Computed values

Calculations on the reaction HfCl4 → HfCl3* + Cl* at a full inhibitor layer of benzenethiol (bound by PhSH → C6H5* + S* + ½ H2; 2.0 per nm²) on clean W(110) (in-plane cell area 1.48 nm²) with r2SCAN+rVV10 yield an atoms-in-molecules (AIM) charge of the reacting W atom at the transition state of 0.21 e, an atoms-in-molecules (AIM) charge of the reacting Hf atom at the transition state of 2.36 e and an atoms-in-molecules (AIM) charge of the reacting Cl atom at the transition state of -0.62 e.
With r2SCAN+rVV10, we obtain for the reaction RuCp2 → C10H9Ru* + H* (by C-H scission; RuCp2 = bis(cyclopentadienyl)ruthenium) on a-WO₃ surface (4.1 OH nm⁻²) representing the native oxide of tungsten (in-plane cell area 1.46 nm²) (remark: one patch of a glass that a learned potential made) an atoms-in-molecules (AIM) charge of the reacting W atom at the transition state of 2.97 e, an atoms-in-molecules (AIM) charge of the reacting O atom at the transition state of -0.95 e, an atoms-in-molecules (AIM) charge of the reacting C atom at the transition state of -0.38 e and an atoms-in-molecules (AIM) charge of the reacting H atom at the transition state of 0.30 e.
With r2SCAN+rVV10, we obtain for the reaction O-WF5* + H2O2 → O-WF4(OOH)* + HF (co-reactant's ligand exchange; following O-H* + WF6 → O-WF5* + HF; the grafted W is bonded to one O of the surface) on low-cristobalite SiO₂(101) with 4.9 single silanol groups per square nanometre (in-plane supercell area 1.63 nm²) a Bader partial charge of the reacting tungsten atom at the transition state of 3.37 e and a Bader partial charge of the reacting fluorine atom at the transition state of -0.72 e.